| formula | symmetry | functional | remark | result |
|---|---|---|---|---|
| NbNiAl₂ | #139 | MACE-MPA-0 (machine-learned potential) | doubtful: it relaxed to a cell whose proportions differ from the given one's by over 8% | lowest optical phonon at the zone centre (negative if imaginary) 122.2 cm⁻¹ |
| HfTiSi2 | Pmm2 | DFT (PBEsol) | - | volume 16.1 Å³ per atom |